First-principles data

Si [Fd-3m], ordered alloy with As on 1 of 32 Si sites, neutral Si31As cell of symmetry I-43m, in shear on (111) along [11-2], other stresses relaxed by HSE06 on r2SCAN geometries (remark: not checked against measurements; a rough estimate, from a coarse k-mesh; earlier instabilities weren't tested) => theoretical shear strength estimated at the r2SCAN peak-stress strain 9.86 GPa